Computed values

formula, space group, case, method, remark, E_form [eV]
V3Cr5, Im-3m, "neutral Cr vacancy (next to 2 Cr and 6 V), 32-atom cell, Cr-rich", MACE-MPA-0 (machine-learned potential), -, 3.0
Co3Ag2Cu3, Cm, "neutral Cu-on-Co antisite (next to 2 Ag, 4 Co and 6 Cu), 24-atom cell, from the pure elements", r2SCAN, -, -0.4
Cr2N5TiW2, P3m1, "neutral W vacancy (VW) (site 1 of 2), 40-atom cell, μi = μi(pure element)", vdW-DF2, doubtful: it includes the strain energy of another functional's geometry, 0.5
La2YRh4Sb3, P-4m2, "neutral O interstitial, 30-atom cell, from the pure elements", r2SCAN+D3(BJ)-ATM, -, -4.1
Rh2NiInB, P4/mmm, "neutral In-on-Rh antisite, 30-atom cell, from the pure elements", TM, doubtful: it includes the strain energy of another functional's geometry, 2.8
Mo3S6Te2W, Pm, "neutral interstitial Te (Te_{i}), 24-atom cell, μi = μi(pure element)", r2SCAN+SOC, doubtful: it includes the strain energy of another functional's geometry, 3.2
GeNi3Pd3Si5, P4mm, "neutral O interstitial (O_{i}), 48-atom cell, μi = μi(pure element)", optPBE-vdW, doubtful: it includes the strain energy of another functional's geometry, 0.7
Ga3InSSe3, R3m, "neutral Ga antisite on the Se site (GaSe) (site 1 of 3), 32-atom cell, μi = μi(pure element)", LDA, doubtful: it includes the strain energy of another functional's geometry, 2.8
AlPtTi, P63/mmc, "neutral Ti vacancy (VTi), 36-atom cell, μi = μi(pure element)", HSE06, doubtful: it includes the strain energy of another functional's geometry, 2.0
Al3Hf2Pd, P63/mmc, "neutral Al antisite on the Hf site (AlHf), 36-atom cell, μi = μi(pure element)", HSE06, doubtful: it includes the strain energy of another functional's geometry, 0.7
TaWSe4, Pmma, "neutral Se vacancy (next to 2 Ta and 1 W), 24-atom cell, from the pure elements", PET-OMAD-S (machine-learned potential), doubtful: it includes the strain energy of another functional's geometry, 3.4
Cl3FrTl2, I4/mmm, "neutral Fr vacancy (VFr), 30-atom cell, μi = μi(pure element)", HSE06, doubtful: it includes the strain energy of another functional's geometry, 4.9
Co4Cr, C2/m, "neutral H interstitial (H_{i}), Co-rich limit, 30-atom supercell", MACE-MPA-0 (machine-learned potential), -, -0.1
MoIrSi, Pnma, "neutral Si vacancy, 24-atom cell, from the pure elements", r2SCAN, -, 3.1
CaGe3Zn4, P4/mmm, "neutral Ca vacancy (VCa), 32-atom cell, μi = μi(pure element)", r2SCAN+D3(BJ), -, 2.5
BiIn2SbTe6, Cm, "neutral Cu interstitial (Cu_{i}), 30-atom cell, μi = μi(pure element)", OFR2, doubtful: it includes the strain energy of another functional's geometry, 0.4
Mg2Cd3ZnTe6, P-4m2, "neutral Mg vacancy, 24-atom cell, from the pure elements", r2SCAN, -, 4.1
BaGa2Ni2, Cmcm, "neutral Ba vacancy (VBa), 30-atom cell, μi = μi(pure element)", BEEF-vdW, doubtful: it includes the strain energy of another functional's geometry, 2.9
N6Ti4VZr, P1, "neutral vanadium antisite on the Ti site (site 2 of 4), 36-atom cell, μi = μi(pure element)", HSE06, doubtful: it includes the strain energy of another functional's geometry, 1.4
Sr2Mg4InGe3, P-4m2, "neutral Ge-on-Mg antisite (site 2 of 3), 30-atom cell, from the pure elements", PET-OMAD-S (machine-learned potential), -, 1.0
ordered CuGa0.5Al1.5, P-4m2, "neutral Al vacancy (VAl) (site 2 of 3), 48-atom cell, μi = μi(pure element)", HSE06, doubtful: it includes the strain energy of another functional's geometry, 2.1
B2MnW2, P4/mbm, "neutral H interstitial (H_{i}), 30-atom cell, μi = μi(pure element)", PBEsol, not the ground state, 0.3
HfN3NbTa, P3m1, "neutral Nb vacancy (VNb) (site 2 of 2), 48-atom cell, μi = μi(pure element)", PBEsol, -, 3.5
CuSbTi, I4/mmm, "neutral Ti vacancy (VTi), 30-atom cell, μi = μi(pure element)", r2SCAN, -, 0.4
K2HN3C3O3, Cmcm, "neutral C vacancy (VC) (site 1 of 2), 24-atom cell, μi = μi(pure element)", r2SCAN+rVV10, doubtful: it includes the strain energy of another functional's geometry, 4.1
Hf7C3, R-3m, "neutral C vacancy (site 2 of 2), 30-atom cell, Hf-rich", optB88-vdW, doubtful: it includes the strain energy of another functional's geometry, 0.5
AgPt2Te3, P-3m1, "neutral Te vacancy (VTe), 36-atom cell, μi = μi(pure element)", PBEsol, -, 2.6
As2MgO6, P-31m, "neutral As vacancy (VAs), 27-atom cell, μi = μi(pure element)", PBEsol, -, 11.9
BaSr2Zn, C2/m, "neutral Ba vacancy (VBa), 32-atom cell, μi = μi(pure element)", PBEsol, -, 1.6
B-O5Ta2, -, "neutral interstitial O (O_{i}), Ta-rich limit, 28-atom supercell", PET-OMat-S (machine-learned potential), -, 5.8
NiRu2Y3, P4/mmm, "neutral Ru antisite on the Y site (RuY) (8-fold site), 24-atom cell, μi = μi(pure element)", PBEsol, doubtful: a label or description may not fit the structure that was computed, 2.3
InPt4Sr2Zn3, P-4m2, "neutral Sr antisite on the Pt site (SrPt) (site 1 of 3), 30-atom cell, μi = μi(pure element)", optB88-vdW, doubtful: it includes the strain energy of another functional's geometry, 2.3